First-principles data

A complex of a Mo atom occupying an In lattice site and a Mg atom occupying an In lattice site in bixbyite In2O3 (net charge +1, electron spin 1/2, host In sites with 6 bonds to O averaging 2.18 Å and 6 averaging 2.19 Å, symmetry close to C1) was studied in HSE06, where its total indium spin population equals 0.03 electrons, its total magnesium spin population equals 0.00 electrons, its total molybdenum spin population equals 0.82 electrons and its total oxygen spin population equals 0.15 electrons.